Within HSE, calcium orthogermanate (Ca$_{2}$GeO$_{4}$) (I4/mmm) (under 16 GPa) is found to have a mean electron effective mass of 0.45 electron masses.
Within GGA-PBEsol, CuAg$_{3}$V$_{4}$O$_{12}$ (Immm) ((001) plane strained biaxially by -3%) is found to have an energy relative to the unstrained cell of 25.35 meV/atom and a mean in-plane stress, positive in tension of -13.33 GPa.